Calculated properties

* Heusler Ru$_{2}$TiSi(110) surface, 18.9 Å film: mBEEF work function Φ 4.4 eV
* HfGe(001) surface (No. 225), 10.7 Å film: DFT (r2SCAN) (remark: doubtful) work function Φ 4.4 eV
* Ta$_{2}$Zr$_{4}$C$_{5}$(010) surface (No. 12), 9.7 Å film: MS0 work function Φ 3.1 eV
* IrRh2In4 (R-3m), (10-11) surface, 11.5 Å film: DFT (r2SCAN) work function Φ 4.2 eV